Simulation summary

crystal & case & theory & remark & mean cation Bader charge q_Bader in cation plane 1 [e] & mean cation Bader charge q_Bader in cation plane 2 [e] & mean cation Bader charge q_Bader in cation plane 3 [e] & mean cation Bader charge q_Bader in cation plane 4 [e] & mean cation Bader charge q_Bader in cation plane 5 [e] & mean cation Bader charge q_Bader in cation plane 6 [e] \\
\hline
short-circuited ZrN(111)/ZrO2(001)/ZrN(111) capacitor with a polar Pca2_1 film and Zr-terminated electrodes & 8 cation layers thick, rock-salt ZrN strained to match the film, abrupt interfaces, single domain, polarization referenced to cubic fluorite, layers numbered from the interface the polarization points away from & r²SCAN+rVV10 & not checked against measurements; the electrode is strained by up to 6.2% & 2.26 & 2.67 & 2.68 & 2.68 & 2.68 & 2.65 \\